First-principles data

| crystal | system | functional | work function [eV] |
|---|---|---|---|
| L11 NiCu | (10-10) surface, 6.4 Å slab | revPBE | 4.6 |